Formula, Case, Functional, Largest atomic spin magnetic moment [μ_B]
(100) CaBe2Ge2-type ThCo2P2 surface, thickness t = 4.0 Å, DFT (r2SCAN), 0.000